Calculated properties

crystal	symmetry	system	method	maximum local spin moment [Bohr magnetons]
BaFeSeO6	C2, #5	parallel spin alignment	GGA-PBEsol	1.668